{"formula": "InPt₆", "sg": "R-3, no. 148", "xc": "HSE", "atomic volume [Å3/atom]": 15.9}
{"formula": "C₁₄H₁₀Cl₄FeO₂S₇", "sg": "P-1, no. 2", "case": "at a pressure of 4 GPa", "xc": "HSE06+D3(BJ)", "largest on-site spin moment [μB]": 3.978}
{"formula": "ZnAgCr₄Se₈", "sg": "F-43m, no. 216", "xc": "GGA-PBEsol", "remark": "without LO-TO splitting", "maximum zone-center phonon frequency (no LO-TO splitting) [cm-1]": 288}
{"formula": "NiPdCo₂Ru₄", "sg": "Amm2, no. 38", "xc": "r²SCAN", "computed bandgap [eV]": 0.00}